## LiCr4AlC2 (space group Pmma)
r2SCAN results
bulk modulus: 110 GPa